First-principles data

1. monoclinic ordered Mg0.5Zn0.5Se0.5Te0.5 [Cc, #9]: r²SCAN (remark: without LO-TO splitting) top zone-centre optical mode 288 cm⁻¹